PBE0-D3(BJ)/SMD//B3LYP-D4 with no outer waters predicts that the conversion of [Pt(OH)$_4$(H$_2$O)$_2$] to [Pt(C$_3$H$_4$N$_2$)(OH)$_4$(H$_2$O)] in water with uptake of C$_3$H$_4$N$_2$ and release of H$_2$O (ligand, in any protonation state: pyrazole) (remark: not checked against measurements, and ωB97M-V/SMD's mean absolute error on binding constants is 9.3 log units) has a log10 of the equilibrium constant at 25 °C of 10.5.
PBE0-D3(BJ)/SMD//B3LYP-D4 with no outer waters predicts that ligand exchange between [WO$_2$(C$_2$HO$_4$)(C$_2$O$_4$)(H$_2$O)]⁻ and C$_2$H$_2$O$_4$ yielding [WO(C$_2$HO$_4$)(C$_2$O$_4$)$_2$(H$_2$O)]⁻ and H$_2$O in aqueous solution (ligand, in any protonation state: oxalate) (remark: not checked against measurements, and ωB97M-V/SMD's mean absolute error on binding constants is 9.3 log units) has a log10 of the equilibrium constant at 25 °C of -4.3.
ωB97M-V/SMD//B3LYP-D4 with 12 explicit outer waters predicts that [Ge(OH)$_6$]2- + C$_6$H$_6$O = [Ge(C$_6$H$_5$O)(OH)$_5$]2- + H$_2$O (aqueous) (ligand, in any protonation state: phenolate) (remark: not checked against measurements, and ωB97M-V/SMD's mean absolute error on binding constants is 2.5 log units) has a log10 of the equilibrium constant at 25 °C of 2.0 and a standard Gibbs energy of reaction at 25 °C of -11.4 kJ/mol.
r²SCAN-D4/SMD//B3LYP-D4 with 12 explicit outer waters predicts that the aqueous equilibrium [Zr(OH)4(H2O)2] + C3H7NO3 ⇌ [Zr(C3H6NO3)(OH)3(H2O)2] + H2O (ligand, in any protonation state: L-serinate) (remark: not checked against measurements, and ωB97M-V/SMD's mean absolute error on binding constants is 2.5 log units) has a log10 of the equilibrium constant at 25 °C of 0.4.
ωB97M-V/SMD//B3LYP-D4 with 12 explicit outer waters predicts that ligand substitution in aqueous medium ([Zr(OH)$_4$(H$_2$O)$_2$] + C$_9$H$_7$NO ⇄ [Zr(C$_9$H$_6$NO)(OH)$_3$(H$_2$O)] + 2 H$_2$O) (ligand, in any protonation state: 8-hydroxyquinolinate) (remark: not checked against measurements, and ωB97M-V/SMD's mean absolute error on binding constants is 2.5 log units) has a log10 of the equilibrium constant at 25 °C of 9.5 and a standard Gibbs energy of reaction at 25 °C of -54.3 kJ/mol.
PBE0-D3(BJ)/SMD//B3LYP-D4 with 12 explicit outer waters predicts that the aqueous reaction [Ge(C$_3$H$_2$O$_4$)(OH)$_3$(H$_2$O)]⁻ + C$_3$H$_4$O$_4$ → [Ge(C$_3$H$_2$O$_4$)$_2$(OH)(H$_2$O)]⁻ + 2 H$_2$O (ligand, in any protonation state: malonate) (remark: not checked against measurements, and ωB97M-V/SMD's mean absolute error on binding constants is 2.5 log units) has a log10 of the equilibrium constant at 25 °C of 6.6.
ωB97M-V/C-PCM//B3LYP-D4 with no outer waters gives [WO$_4$]2- + C$_4$H$_6$O$_5$ = [WO$_2$(C$_4$H$_3$O$_5$)(OH)]2- + H$_2$O (aqueous) (ligand, in any protonation state: L-malate) (remark: not checked against measurements, and ωB97M-V/SMD's mean absolute error on binding constants is 9.3 log units) a log10 of the equilibrium constant at 25 °C of 19.7.